{"formula": "baddeleyite-type hafnium oxide", "case": "Al dopant on a Hf site complexed with a Ta dopant on a Hf site (AlHf–TaHf), most favourable atomic arrangement for each defect charge", "xc": "r2SCAN", "remark": "not checked against measurements", "relaxation volume (charge -1, Fermi level at the valence band top) [Å³]": -4.5, "relaxation volume (charge -1, Fermi level at the conduction band bottom) [Å³]": -5.4}